Computed values

An oxygen interstitial adjacent to substitutional titanium on the indium site in bixbyite diindium trioxide (charge +2, spin 1/2, on the In site with 6 O at a mean 2.19 Å, about C1 symmetry, nucleus: In with 6 O at 2.08 to 2.29 Å, 3.21 Å from the atom with the most spin) was studied in PBEsol on HSE06 geometries, where its e²Qq/h of ¹¹⁵In equals 166 MHz and its Voronoi atomic spin population ρ equals -0.001 electrons.

Within PBEsol on r²SCAN geometries, one impact of a neutral 25 eV N atom on bare Si(100), with buckled dimers (p(2×2)) (incident along the normal, on a line that passes 1.79 Å from Si at the top and 0.84 Å from Si 1.4 Å below the top, slab at 0 K, at the moment of the greatest force on the projectile) (remark: not checked against measurements; one trajectory, not a mean) is found to have a potential energy relative to the slab at rest and the projectile at infinity of 5.86 eV.

Within LAK on r²SCAN geometries, an In atom (neighbours O at 2.09, 2.15, 2.17 and 2.19 Å; nearest metal Zn at 2.97 Å; 2.38 Å from the defect) at an O vacancy holding one H (charge 0; as H on metal; the missing O was bonded to 1 In, 1 Ga and 2 Zn; nearest metals Ga at 1.8 Å, Zn at 1.9 Å, Zn at 2.2 Å, In at 2.4 Å and Zn at 3.4 Å) in a-InGaZnO4 (cooling rate 270 K/ps) (remark: not checked against measurements; a learned potential made the glass; it may ionize in a larger cell; the isotropic part lacks core polarization; this form is never the stable one in HSE06) is found to have an isotropic hyperfine interaction with the indium-115 nucleus of 1328 MHz, a ¹¹⁵In hyperfine coupling tensor principal component (smallest in magnitude) of 1283 MHz, a principal hyperfine parameter Aii of ¹¹⁵In (second largest in magnitude) of 1286 MHz and a principal hyperfine parameter Aii of ¹¹⁵In (largest in magnitude) of 1414 MHz.

An In atom (with a share of the trapped electrons; neighbours O at 2.13, 2.15, 2.25 and 2.25 Å; nearest metal In at 2.81 Å; 1.94 Å from the defect) at an O vacancy holding one H (charge -1; as H on metal; the missing O was bonded to 3 In and 1 Zn; nearest metals In at 1.9 Å, In at 2.1 Å, In at 2.6 Å, Zn at 2.7 Å and In at 2.9 Å) in a-In-Zn-O (cation ratio In:Zn = 2:1) was studied in r²SCAN ΔSCF (remark: not checked against measurements; a learned potential made the glass; it may ionize in a larger cell; metals trap two of the electrons, and in HSE06 such forms are almost never as stable as charge +1; without the cell's charged background, about 0.2 eV higher per unit of positive charge), where its In 3d BE shift vs. mean In BE of the defect-free film equals -0.22 eV.

An O atom (bonded to 2 In and 2 Zn at 1.96 to 2.33 Å) in a-In-Zn-O (cation ratio In:Zn = 1:1) (quenched sample no. 7, free of defects) was studied in LAK on r²SCAN geometries (remark: such values missed their lab check; a learned potential made the glass), where its nuclear quadrupole coupling constant C_Q of ¹⁷O equals 1.12 MHz.

Within HSE06-D3(BJ)//r²SCAN+rVV10, the reaction N-SiH2Me* + NH3 → N-SiHMe(NH2)* + H2 (co-reactant's ligand exchange; following N-H* + SiH3Me → N-SiH2Me* + H2; the grafted Si is bonded to one NH of the surface) on β-Si3N4(0001) with NH2 at 6.0 × 10¹⁴ cm⁻² and NH at 6.0 × 10¹⁴ cm⁻² (simulation box cross-sectional area: 1.50 nm2) is found to have an energy of the slab's lowest unoccupied state relative to the vacuum level after reaction and removal of any gas-phase product of -0.81 eV.

the formation of Mo(NH3)(PF3)2* and P* from Mo(NH3)P(PF3)2* on the Mo/N-terminated β-Mo2N(001) slab was studied in RPBE//rev-vdW-DF2 (remark: this method puts whole depositions too far uphill), where its reaction energy with each species adsorbed separately equals 0.47 eV.

A sodium interstitial adjacent to substitutional zirconium on the silicon site in alpha-quartz silicon(IV) oxide (charge 0, spin 1/2, about C1 symmetry, nucleus: Na with 6 O at 2.14 to 2.47 Å, part of the defect, 3.16 Å from the atom with the most spin) was studied in DFT-HSE06 (remark: this charge is never the stable one; the sign means little, as η is near 1), where its ²³Na NQCC equals 5.46 MHz and its electric field gradient asymmetry parameter equals 0.97.

Within ωB97M-V//r²SCAN+rVV10, the reaction O-Sn(OMe)3* + H2O → O-Sn(OH)(OMe)2* + MeOH (co-reactant's ligand exchange; following O-H* + Sn(OMe)4 → O-Sn(OMe)3* + MeOH; the grafted Sn is bonded to one O and one OH of the surface) on hexagonal wurtzite ZnO(0001) surface hydroxylated with 5.6 bridge-bonded OH per nm² (slab model with a 1.08 nm² lateral cell) (remark: r2SCAN+rVV10 missed its lab check on barriers; a higher saddle may lie on the way; the barrier may be largely the molecule's release from another site; the polar slab has an unscreened field) is found to have an Ea (relative to the adsorbed state) of 0.94 eV, an ETS relative to separated reactants of -0.24 eV, a reverse reaction barrier relative to the adsorbed product state of 0.41 eV and an overall reaction barrier, maximum energy rise from any state to a subsequent state, including product desorption of 1.17 eV.

Ni(CH2CHCH2)2(g) + AlI3(g) + 5/2 H2(g) → NiAl(s) + 2 CH3CHCH2(g) + 3 HI(g) was studied in RPBE//rev-vdW-DF2 (remark: this method missed its lab check, putting depositions too far uphill), where its reaction energy from total electronic energies equals -0.28 eV, its free energy change of the reaction at 200 °C, 1 bar of each gas equals -0.74 eV, its free energy change of the reaction at 300 °C, 1 bar of each gas equals -0.86 eV and its free energy change of the reaction at 400 °C, 1 bar of each gas equals -0.98 eV.

An O atom (neighbours Ga at 1.90 Å (which has 3 O), Ga at 2.02 Å (5 O), Ga at 2.04 Å (4 O), Zn at 2.06 Å (4 O); 3.06 Å from the defect) at an O vacancy holding one H (charge 0; as H on metal; the missing O was bonded to 1 Ga and 3 Zn; nearest metals Zn at 1.8 Å, Zn at 2.0 Å, Ga at 2.2 Å, Zn at 2.5 Å and Zn at 3.2 Å) in amorphous In-Ga-Zn oxide (In:Ga:Zn = 1:3:6) was studied in LAK on r²SCAN geometries (remark: a learned potential made the glass; this form is never the stable one in HSE06), where its s-like net spin within the atom's PAW radius equals 0.008 electrons and its np↑ − np↓ within the atomic PAW sphere equals 0.050 electrons.

An O atom (bonded to 2 Ga and 1 Zn at 1.84 to 1.94 Å) in amorphous Ga-Zn oxide (Ga:Zn = 1:2) (defect-free, quenched sample 7) was studied in r²SCAN with semicore states (remark: such values missed their lab check; a learned potential made the glass), where its nuclear quadrupole coupling constant C_Q of ¹⁷O equals 5.07 MHz.

Rh on Li's site in ferroelectric LiTaO3 (R3c) was studied in DFT-r2SCAN, where its nearest-neighbor Rh-O distance (charge state +2) equals 2.04 Å, its Rh off-site displacement, q = +2 equals 0.30 Å, its nearest-neighbor Rh-O distance (charge state 0) equals 2.24 Å, its Rh off-site displacement, q = 0 equals 0.24 Å, its nearest-neighbor Rh-O distance (charge state -2) equals 2.04 Å and its Rh off-site displacement, q = -2 equals 0.97 Å.

Within HSE06-D3//r²SCAN+rVV10, PH3 on bare germanium(111), (2×2) with adatoms and rest atoms (molecular adsorbate, areal density 0.60 nm⁻²) (remark: the same calculation in r2SCAN+rVV10 missed its lab check) is found to have an adsorption energy E_ads (negative = exothermic) of -0.46 eV.

Within r²SCAN + a Boltzmann size-effect model, Ni2AuSn4 (R-3m) ((11-20) top surface, current in that plane and perpendicular to [1-100], single crystal with fully diffuse surfaces) (remark: not checked against measurements; its bulk resistivity comes from a calculation that missed its lab check) is found to have a film resistivity ρ at t = 5 nm, T = 295 K of 49.7 μΩ-cm, a film resistivity ρ at t = 10 nm, T = 295 K of 35.3 μΩ-cm and a film resistivity ρ at t = 20 nm, T = 295 K of 26.9 μΩ-cm.

Within DFT-HSE06, substitutional platinum on the silicon site in orthorhombic Si2CN4 (silicon carbodiimide nitride) (No. 41) (remark: the carriers may be the host's own; a charge may not be stable) is found to have a minimum stable charge state of -4 e.

The reaction OH* + N2H4 → NHNH2* + H2O (surface group's replacement) on hydroxylated (0001) surface of hexagonal La2O3 with 10.0 OH groups per nm² (slab model with a 1.20 nm² lateral cell) was studied in transition-state theory on ωB97M-V//r²SCAN+rVV10 (remark: not checked against measurements; the barrier may be largely the molecule's release from another site; the products lie above the transition state; the saddle may be that of another motion), where its log10 of the rate constant in s⁻¹ from the adsorbed state at 300 °C equals 1.2 and its log10 of the rate constant in s⁻¹ from the adsorbed state at 400 °C equals 2.9.

Within DFT-r2SCAN, a silicon antisite on the carbon site adjacent to substitutional magnesium on the silicon site in 4H-carborundum (4H polytype, charge +4, Cs symmetry, atom: the defect's Si, with 4 C, 1 Mg and 3 Si as neighbours) (remark: further local modes may be missing) is found to have an ωE (stiffest axis, all other atoms clamped) of 562 cm-1, a single-atom vibrational frequency along the axis of intermediate stiffness with all other atoms frozen of 526 cm-1 and a lowest principal Einstein frequency of the atom with the rest of the lattice held fixed of 478 cm-1.

Substitutional oxygen on the nitrogen site adjacent to substitutional magnesium on the aluminum site in AlN (aluminium nitride) (charge +1, spin 1/2, about Cs symmetry, nucleus: O with 3 Al at 1.89 to 1.93 Å and 1 Mg at 2.02 Å, part of the defect, 3.36 Å from the atom with the most spin) was studied in r²SCAN on HSE06 geometries, where its ¹⁷O quadrupole coupling constant equals 1.82 MHz and its Voronoi atomic spin population ρ equals 0.001 electrons.

Within HSE06+rVV10 on r²SCAN+rVV10 geometries, one zirconium atom on free-standing monolayer 1H-MoSe2 with one molybdenum vacancy (remark: not checked against measurements; a trap on the path costs more to leave; leaving the opening costs more; this method shows no barrier at that structure) is found to have a through-plane migration barrier across the sheet from the landing site of -0.07 eV.

Within HSE06 at r²SCAN's lattice, substitutional selenium on the phosphorus site adjacent to a phosphorus antisite on the indium site in InP (indium monophosphide) (charge +1, C3v symmetry, local vibrational mode: the 3rd highest of 5, mostly of atoms other than the defect's P, 2-fold degenerate, in a phonon gap) (remark: its lab check passed, but had no case like this) is found to have an ω_harm (64-site cell, 1 k-point) of 285 cm-1.

Within DFT-r2SCAN, Si on Ga's site next to Zn on Ga's site in CuAu-I ordered InGaAs2 (P-4m2) (In and Ga in alternate (001) planes (the real alloy is mostly random), charge 0, Cs symmetry, local vibrational mode: the 3rd highest of 3) is found to have a harmonic vibrational frequency shift on substituting ³⁰Si for the defect's ²⁸Si of -9.5 cm-1.

The band of the Si-Cl stretch of Cl bonded to Si (mixed with the symmetric Ru-Si stretch of Si bonded to Cl and three Ru; one mode per cell) at the reacting site before the step SiH2Cl* → SiH2* + Cl* (earlier: SiH2Cl2 dissociates at its bond to Cl) on pristine Ru(0001) slab (computational cell 1.0 nm² in area) was studied in r²SCAN+rVV10 (remark: two H had left the Si atom beforehand, which the equation doesn't show), where its mean length of the bonds involved in the stretch equals 2.041 Å, its Cartesian interatomic force constant along the bond equals 15.8 eV/Å² and its weight of the assigned motion in the band equals 65 %.

the reaction CH3CNCH2* → CH3CN* + CH2* on Ni/Si-terminated NiSi(010) (axes b < a < c) was studied in rev-vdW-DF2 (remark: this method missed its lab check), where its activation barrier relative to the adsorbed reactant equals 1.15 eV.

Within r²SCAN on HSE06 geometries, substitutional titanium on the hafnium site adjacent to substitutional barium on the hafnium site in monoclinic hafnium(IV) oxide (charge -1, spin 1/2, about C1 symmetry, nucleus: Hf with 7 O at 1.98 to 2.31 Å, 2.23 Å from the atom with the most spin) (remark: this charge is never the stable one; the isotropic part lacks core polarization) is found to have an isotropic component of the ¹⁷⁷Hf hyperfine tensor of -16.6 MHz and a ¹⁷⁷Hf anisotropic hyperfine parameter b (A∥ = a + 2b) of 0.55 MHz.

Within r²SCAN+rVV10//rev-vdW-DF2, the reaction CHCHCHCCHCH* + O* → CHCHCCHCCH* + OH* on the Rh(100) surface (remark: not checked against measurements) is found to have a reaction energy with each species adsorbed separately of -0.30 eV.

The 16 O atoms (those within 4 Å of the defect) at an O vacancy holding two H (charge 0; as two H on metals; the missing O was bonded to 3 Ga; nearest metals Ga at 1.6 Å, Ga at 2.0 Å, Ga at 2.1 Å, Ga at 3.0 Å and Ga at 3.6 Å) in am-Ga2O3 was studied in DFT-r2SCAN (remark: not checked against measurements; a learned potential made the glass), where its mean initial-state chemical shift in O 1s binding energy with respect to the same sites in the defect-free host equals 0.02 eV.

the gas-phase protolysis Ir(CH2CHCHCH2)Cp + N2H4 → Ir(CH2CHCHCH2)(NH2NH) + CpH was studied in transition-state theory with Eckart tunneling on PBE0-D3(BJ)//ωB97X-D3(BJ) (remark: the same calculation in ωB97M-V missed its lab check on rates), where its log10 of the high-pressure-limit rate constant (cm³ molecule⁻¹ s⁻¹) at 100 °C equals -33.1, its log10 of the high-pressure-limit rate constant (cm³ molecule⁻¹ s⁻¹) at 200 °C equals -29.2, its log10 of the high-pressure-limit rate constant (cm³ molecule⁻¹ s⁻¹) at 300 °C equals -26.7 and its log10 of the high-pressure-limit rate constant (cm³ molecule⁻¹ s⁻¹) at 400 °C equals -24.9.

An isolated 0.66 nm thick (112) slab of tetragonal NbP (niobium monophosphide) (No. 109) (asymmetric slab of 6 atomic layers, ordered O adlayer of 3.4 atoms/nm² on the Nb-terminated top surface, T = 300 K, transport along [11-1]) was studied in PBEsol on rescaled r²SCAN geometries (remark: not checked against measurements), where its width-normalized ballistic conductance equals 2.16 G₀/nm, its area-specific ballistic conductance G_bal/A equals 0.257 ×10¹⁵ S/m², its area-normalized ballistic conductance relative to bulk equals 6.68 and its σ/σ_bulk (same constant τ) equals 3.84.

Within DFT-r2SCAN, an In atom (bonded to 6 O; 3.31 Å from the defect) at interstitial H (charge -1; as a hydroxyl; nearest metals Ga at 2.3 Å, Ga at 2.5 Å, In at 2.5 Å, Ga at 2.9 Å and In at 3.0 Å) in a-In-Ga-O (cation ratio In:Ga = 1:2) (remark: such values missed their lab check, which had only other elements; a learned potential made the glass; metals trap two of the electrons, and in HSE06 such forms are almost never as stable as charge +1; includes a lasting rearrangement of the glass) is found to have an indium-115 quadrupolar coupling C_Q of -168 MHz and a quadrupolar asymmetry parameter ηQ of 0.22.

Si3H8* → SiH3SiH2* + SiH3* over CoSi(100) terminated by Co and Si, Cl precoverage 8.5 nm⁻² (slab area 1.17 × 10⁻¹⁴ cm² per cell) was studied in r²SCAN+rVV10//rev-vdW-DF2 (remark: the same calculation in rev-vdW-DF2 missed its lab check on clean surfaces' barriers; the surface itself rearranges; the energy of spin polarization is rev-vdW-DF2's; no saddle, and the path may rise further; the slab's lower magnetic state isn't used), where its apparent barrier along the proposed path, referenced to the gas-phase reactant equals 2.62 eV.

Within rev-vdW-DF2, an ordered monolayer of the sulfonic acid C10H5F17O3S (R-SO3H → RSO3* + ½ H2, R = 1H,1H,2H,2H-perfluorodecyl) on pristine (100) facet of Cu (molecular coverage 3.16 nm⁻², 1 per periodic cell) (remark: not checked against measurements) is found to have a monolayer formation energy per molecule from the uncoated substrate and the vapor (negative values favorable) of -1.97 eV, an area-normalised energy of reaction between the uncoated substrate and the vapour (negative when exothermic) of -6.2 eV/nm² and a work function of the bare surface of 4.81 eV.